First-principles data

DD-r2SCANH predicts that rutile SnO2 (shear strain of +3% between the [100] and [001] directions) has a calculated minimum vertical band gap of 3.697 eV. In experiments on unstrained SnO2 (tetragonal, P42/mnm), the band gap is 3.6 eV. vdW-DF3-opt2 predicts that Cs2MgGeCl6 in Fm-3m (remark: without LO-TO splitting) has a maximum zone-center phonon frequency (no LO-TO splitting) of 272 cm^-1. HISS predicts that cubic Cu2P in Fm-3m, no. 225 has a mean density of states in a window of roughly ±0.4 eV centred on EF of 0.315 states/eV per atom. DFT-r2SCAN gives TaSi3Ge4 in Pm a mean density of states in a window of roughly ±0.2 eV centred on EF of 0.503 states/eV per atom.